Calculated properties

* N-terminated ε-TaN(10-11) with one Ta atom 0.6 Å below the surface replaced by Si: rev-vdW-DF2 nearest-neighbor Si–Ta distance 2.68 Å